DFT results

[r2SCAN meta-GGA] MoRhNi2 in P4/mmm: ΔEf = -0.01 eV/atom
[GAM] Co3CuAl3 in R3m, -1.5% uniaxial strain along [0001]: net magnetization = 0.58 μB per atom
[vdW-DF-C09] Si6C5Sn in P3m1, at 1 GPa: electronic DOS in a window of about ±0.4 eV centered on the Fermi energy = 0.245 states/eV per atom
[PET-OMat-S (machine-learned potential)] Pt3Ag2Cu2 in C2/m: volume = 15.2 Å^3/atom
[r2SCAN meta-GGA] stannite copper zinc germanium selenide in I-42m: cell parameter a = 5.579 Å, c-axis lattice parameter = 11.19 Å, mass density = 5.541 g cm⁻³, average nearest-neighbor distance ⟨dNN⟩ = 2.405 Å, d_min(Ge–first shell) = 2.413 Å, maximum first-shell Ge–neighbour separation r_max = 2.413 Å; vs experiment: a = 5.61 Å (reported as stannite, Cu/Zn disorder likely, X-ray diffraction), density = 5.54 g/cm³ (tetragonal stannite, calculated from X-ray cell)
[r2SCAN meta-GGA] Ti4Ru3Cu in Fmmm: mass density = 8.023 g cm⁻³, average nearest-neighbor distance ⟨dNN⟩ = 2.652 Å, cell parameter a = 6.140 Å, b = 8.672 Å, c-axis lattice parameter = 17.36 Å
[HSE06 hybrid DFT] EuZnIn in Imm2, (001)-plane biaxial strain: -0.8%: volume = 26.1 Å^3/atom
[GFN1-xTB (tight binding)] 4H-Ge in P63/mmc: GH = 31.05 GPa, polycrystalline Young's modulus (Hill) = 81.12 GPa, c11 = 113.8 GPa, c12 = 53.79 GPa, c13 = 42.36 GPa, c33 = 123.0 GPa; vs experiment: Ge (Fd-3m): shear modulus = 54.8 GPa, Young's modulus = 131.6 GPa (isotropic aggregate from single-crystal elastic constants)